DFT results

formula; symmetry; case; functional; remark; result; lab value
Ta2O5; Cmmm; (010) surface, 6.5 Å film; HSE06@PBE; -; conduction band minimum below the vacuum level 3.03 eV; Ta2O5 (phase not stated): electron affinity = 3.3 eV
KLaTi2O6; I-42m, #121; (100) facet, 10.9 Å film; LDA; -; conduction band minimum below the vacuum level 4.18 eV; -
TaNb3N4; P-6m2; F substituting for N (next to 3 Nb and 3 Ta), 1 in 16; WC; -; N(E) within ~0.4 eV of EF 0.261 states/eV per atom; -
TiHfNbC3; P3m1, #156; neutral Nb on the Hf site, 24-atom cell, from the pure elements; PBE; doubtful: it includes the strain energy of another functional's geometry; defect formation energy 0.52 eV; -
PbSi5C6; Cm, #8; -; PBEsol; -; electron band mass 0.31 m0; -
TaWN2; P3m1, #156; (11-20) facet, 9.1 Å film; PBEsol; -; work function φ 4.25 eV; -
L10 FePd; P4/mmm; neutral Fe vacancy, under +1.2% of biaxial strain in the (001) plane, 32-atom cell; PBE; -; "N(E) within ~0.4 eV of EF 0.865 states/eV per atom; spin polarisation near the Fermi level -64.22 %; net spin magnetic moment per cell 50.58 Bohr magnetons; maximum site-projected spin moment 3.075 Bohr magnetons"; -
WMo3S8; Pmm2, #25; -; optB88-vdW; -; "calculated largest gap near EF 0.870 eV; calculated E_gap (HOMO-LUMO) 0.870 eV"; -
WMoGe2Si2; Cmmm; -; r²SCAN; -; N(E) within ~0.2 eV of EF 0.111 states/eV per atom; -
HfVS4; C2/m, #12; two-dimensional crystal, 2 layers; PBE; -; work function φ 5.86 eV; -
Nb2W2S7Se; P3m1, #156; neutral S vacancy defect (site 4 of 7), 36-atom cell, from the pure elements; PBE+D3(BJ); -; defect formation energy 3.76 eV; -
TaC (tantalum carbide); I4/mmm, #139; N replacing C, under -2% of biaxial strain in the (001) plane, 1 in 16; LDA; doubtful: the k-mesh, or the interpolation on it, may be too coarse; N(E) within ~0.4 eV of EF 0.294 states/eV per atom; -
Cd5STe4; R3m, #160; -; PET-OMat-S (machine-learned potential); -; volume per atom 34.2 Å^3/atom; -
MgCdZnO3; C2/m; -; MACE-MPA-0 (machine-learned potential); -; bulk elastic modulus 140 GPa; -
Mo2Se3Te; P3m1, #156; neutral Se on the Te site, under -1.5% of biaxial strain in the (0001) plane, 24-atom cell, from the pure elements; SevenNet-0+D3(BJ) (machine-learned potential); -; defect formation energy -0.95 eV; -
SnScInSe4; F222, #22; -; r²SCAN; -; calculated band gap 0.00 eV; -
2H-germanium; -; (11-20) facet, 10.0 Å film, hydrogen-capped; HSEsol; -; conduction band minimum below the vacuum level 3.20 eV; -
zinc-blende CdS; F-43m; neutral S-on-Cd antisite, 32-atom cell; HSE06@PBE; -; "calculated largest gap near EF 1.940 eV; calculated E_gap (HOMO-LUMO) 1.940 eV"; undoped CdS (zincblende, F-43m): band gap = 2.4 eV (300 K, direct)
Sn2SeTe; R-3m, #166; (11-20) facet, 4.3 Å film; HSE06; -; calculated band gap 1.52 eV; -
fcc iridium; -; neutral Ir self-interstitial, 27-atom cell, from the pure elements; GFN1-xTB (tight binding); -; defect formation energy 4.99 eV; -
SrIn2P2; P63/mmc, #194; (11-20) facet, 6.2 Å film; PBE; -; surface energy γ 0.77 J/m²; -
tetragonal NiZn; -; (110) facet, 5.7 Å film; PBEsol; -; work function φ 4.66 eV; -
NiClI; R3m, #160; two-dimensional crystal, 2 layers; LDA+U; -; net magnetic moment μ 0.66 μB/atom; -
Ge5SiC2; P3m1; As substituting for Ge (next to 3 Ge and 1 Si), 1 in 20; LDA; doubtful: it includes the strain energy of another functional's geometry; energy of substitution 0.44 eV; -